Ru(10-11) with one top-layer Ru atom replaced by C, C shifts off the site during geometry optimization | BEEF-vdW on rescaled rev-vdW-DF2 geometries (remark: the same calculation in rev-vdW-DF2 missed its lab check on pure metals) | reaction energy for C substitution on the Ru site, consuming CH4(g) and producing 2 H2(g) and Ru(s): 2.01 eV | segregation energy relative to the equivalent site 4.4 Å below the surface (negative if this site is favored): -2.51 eV
α-cristobalite SiO2(101) surface with 4.9 single silanol groups per nm², O atom (in C5MoO5; bonded to C) of the adsorbed product of the step Mo(CO)6 → Mo(CO)5* + CO, adsorbate coverage of 0.61 per nm² | r2SCAN ΔSCF on r2SCAN+rVV10 geometries (remark: not checked against measurements; the product may have lower forms) | core-level O 1s binding-energy shift (relative to O bonded to C in gaseous hexacarbonylmolybdenum): -1.77 eV | initial-state part of the O 1s shift (relative to O bonded to C in gaseous hexacarbonylmolybdenum): -1.22 eV | final-state (screening) part of the O 1s shift (relative to O bonded to C in gaseous hexacarbonylmolybdenum): -0.55 eV